Calculations on ScYLa2S4 (P2/m, no. 10) with r²SCAN yield a La 5d partial density of states at the Fermi level per eV per La atom of 0.73, a La 4f partial density of states at the Fermi level per eV per La atom of 0.20, an Y 4d partial density of states at the Fermi level per eV per Y atom of 0.50, a Sc 3d partial density of states at the Fermi level per eV per Sc atom of 0.81 and a S 3p partial density of states at the Fermi level per eV per S atom of 0.065.
Calculations on PtIrNi2 (P4/mmm, no. 123) with r²SCAN yield a number of 3d electrons per nickel atom in filled states of 8.7, a Ni 3d-band center vs. E_F (occupied states) of -2.28 eV, a number of 5d electrons per iridium atom in filled states of 8.0, an Ir 5d-band center vs. E_F (occupied states) of -3.66 eV, a number of 5d electrons per platinum atom in filled states of 9.0 and a Pt 5d-band center vs. E_F (occupied states) of -3.77 eV.
With r2SCAN+U, we obtain for WSi2O6 (C2/c) a T_C of 11 K, a mean-field critical temperature of 25 K, a Curie–Weiss θ of 25 K, a width of the magnon spectrum of 12 meV, a quadratic spin-wave dispersion coefficient of 11 meV Å² and an exchange stiffness constant A_ex of 0.08 pJ/m.
Calculations on Ba7Br2Cl12 (P-6, no. 174) with r2SCAN+rVV10 yield a number of 5p electrons per barium atom in filled states of 6.0, a normalized first moment of the occupied Ba 5p projected density of states about the VBM of -10.56 eV, a number of 4p electrons per bromine atom in filled states of 5.8, a normalized first moment of the occupied Br 4p projected density of states about the VBM of -0.41 eV, a number of 3p electrons per chlorine atom in filled states of 5.8 and a normalized first moment of the occupied Cl 3p projected density of states about the VBM of -1.22 eV.
Calculations on Sn2La (Cmmm, no. 65) with r²SCAN yield a theoretical band gap including spin-orbit coupling of 0.00 eV.
With r²SCAN, we obtain for Sc8C3OS4 (R-3m, no. 166) an average QTAIM charge of Sc of 1.74 e, an average QTAIM charge of C of -2.21 e, an average QTAIM charge of O of -1.52 e and an average QTAIM charge of S of -1.44 e.
Calculations on Rh3As2 (P-4m2, no. 115) with r²SCAN yield a 11 component of the elastic stiffness tensor in Voigt notation of 235 GPa, a 12 component of the elastic stiffness tensor in Voigt notation of 151 GPa, a 13 component of the elastic stiffness tensor in Voigt notation of 164 GPa, a 33 component of the elastic stiffness tensor in Voigt notation of 339 GPa, a 44 component of the elastic stiffness tensor in Voigt notation of 65.8 GPa and a 66 component of the elastic stiffness tensor in Voigt notation of 68.9 GPa.
With r²SCAN, we obtain for Bi3Zr4 (I-43d, no. 220) an average atomic basin volume of zirconium from Bader analysis of 18.4 Å³ and an average atomic basin volume of bismuth from Bader analysis of 32.8 Å³.
Calculations on C22H32CuF2N4O6 (P-1, no. 2) with r2SCAN+rVV10 yield a number of 2p electrons per nitrogen atom in filled states of 3.9, a normalized first moment of the occupied N 2p projected density of states about the VBM of -6.05 eV, a number of 1s electrons per hydrogen atom in filled states of 0.6, a normalized first moment of the occupied H 1s projected density of states about the VBM of -6.57 eV, a number of 3d electrons per copper atom in filled states of 9.3 and a normalized first moment of the occupied Cu 3d projected density of states about the VBM of -2.19 eV.
Calculations on InAuAg (I4mm, no. 107) with r²SCAN yield a nearest-neighbour Ag–In distance of 2.86 Å and a nearest-neighbour Au–In distance of 2.89 Å.
With r2SCAN+rVV10, we obtain for Ca2TlNaCl6 (R3, no. 146) a m* of holes parallel to the (001) plane of 4.9 m_e and a hole effective mass along the c axis of 2.6 m_e.
Calculations on RbAg3Ca4F12 (Im-3) with r²SCAN yield a maximum calcium nuclear quadrupole resonance (NQR) frequency of 0.034 MHz, a principal EFG component V_zz at the F site of 2.55 ×10²¹ V/m² and a η_Q(F) of 0.58.
Calculations on TaFeSi2 (Immm) with r²SCAN yield an average QTAIM charge of Ta of 1.14 e, an average QTAIM charge of Fe of -0.45 e and an average QTAIM charge of Si of -0.34 e.
In experiments on NH4BeF3 (phase not stated), the refractive index is 1.34 (at 589 nm). With r2SCAN+rVV10 shifted to the HSE06 gap, we obtain for NH4BeF3 (P21/c) a n(589 nm) at 29° from c of 1.36, a RI at 589 nm (along b) of 1.36 and a RI at 589 nm (vibration direction 54° from a) of 1.37.
With r²SCAN, we obtain for ScAuBaSe2S (Cmcm, no. 63) a cell volume per atom of 24.3 Å3/atom.
Calculations on AgLi2Sb (F-43m, no. 216) with r2SCAN shifted to the HSE06 gap yield a zero-frequency electronic refractive index of 3.81, a high-frequency dielectric constant of 14.6, a 589 nm refractive index of 4.35, a direct absorption onset at α = 1 μm⁻¹ of 0.93 eV, a theoretical absorption onset relative to the band gap of 0.09 eV and a direct absorption onset at α = 10 μm⁻¹ of 1.52 eV.